| compound | symmetry | method | calculated smallest direct gap [eV] | measured |
|---|---|---|---|---|
| TlBiS2 | R3m | GW (G0W0@HSE06) | 1.394 | TlBiS2 (R-3m): band gap 0.4 eV |